| compound | space group | functional | remark | calculated E<sub>g</sub> sampled on the k-grid (possibly larger than the full-zone gap, set to 0 when less than 0.1 eV) [eV] |
|---|---|---|---|---|
| BeFe<sub>2</sub>O<sub>4</sub> | Pnma, no. 62 | PBE+U | - | 2.02 |
| Sr<sub>5</sub>MoCr<sub>4</sub>O<sub>15</sub> | P1, no. 1 | r2SCAN meta-GGA | - | 0.00 |
| Gd2Pd3Pb2 | Pbam | PBE+U | - | 0.00 |
| Gd<sub>2</sub>RuIn | P6<sub>3</sub>cm, no. 185 | PBE+U | - | 0.00 |
| Nd<sub>5</sub>Co<sub>2</sub>In<sub>4</sub> | Pbam, no. 55 | DFT (PBE) | 4f levels left out | 0.00 |
| GeMn3NiO7 | P63 | PBE+U | - | 0.00 |
| CuCoVO4 | Cmcm | PBE+U | - | 1.40 |
| K<sub>3</sub>Ni<sub>2</sub>ZnF<sub>9</sub> | P6<sub>3</sub>/mmc, no. 194 | PBE+U | - | 4.73 |
| La<sub>5</sub>Ni<sub>2</sub>Ag<sub>2</sub>In<sub>2</sub> | Pbam, no. 55 | DFT (PBE) | - | 0.00 |
| Mn<sub>2</sub>CuF<sub>6</sub> | P4<sub>2</sub>/mnm, no. 136 | PBE+U | - | 0.00 |
| DyCr<sub>2</sub>Fe<sub>10</sub> | Immm, no. 71 | DFT (PBE) | 4f levels left out | 0.00 |
| Nb3Ni2Si | Fd-3m | DFT (PBE) | - | 0.00 |
| Ba<sub>2</sub>NiFe<sub>2</sub>O<sub>6</sub> | Cmce, no. 64 | r2SCAN meta-GGA | - | 0.00 |
| Rb4Ni7Sn2 | R-3m | DFT (PBE) | - | 0.00 |
| Tl2VSiO5 | P4/nmm | r2SCAN meta-GGA | - | 0.00 |
| CsRbV2F8 | P4/nmm | PBE+U | - | 2.44 |